CO on Br/Mo(110) at an Br precoverage of 6.2 atoms/nm², 1.12 nm² surface supercell by rev-vdW-DF2 (remark: this method missed its lab check on clean surfaces) → chemisorption or physisorption energy (negative if bound) -1.89 eV, shift in adsorption energy vs. the clean surface (positive if weaker) 0.09 eV
Ru(C2H5)Cp(CO)2 adsorbed on Ru(10-15) precovered with 4.1 C2H5 per nm², 1.69 nm² surface supercell by RPBE//rev-vdW-DF2 (remark: the same calculation in rev-vdW-DF2 missed its lab check on clean surfaces) → chemisorption or physisorption energy (negative if bound) 1.05 eV
H₂ adsorbed on the Rh (100) facet by rev-vdW-DF2 (remark: this method missed its lab check; some starts fell apart, so it may be short-lived) → chemisorption or physisorption energy (negative if bound) -0.05 eV
Co(acac)3 adsorbed on Si-terminated CoSi2(111) precovered with 4.0 CH3 per nm², 1.49 nm² cell, acac: acetylacetonate by RPBE//rev-vdW-DF2 (remark: the same calculation in rev-vdW-DF2 missed its lab check on clean surfaces) → chemisorption or physisorption energy (negative if bound) 0.42 eV
SiH₂Cl₂ on the GaN(0001) surface with three Cl atoms per four top-layer Ga, molecular adsorption, coverage 0.95 nm⁻² by HSE06-D3//r²SCAN+rVV10 (remark: not checked against measurements; the slab has an unscreened polarization field) → E_slab+ads − E_slab − E_ads,free -0.39 eV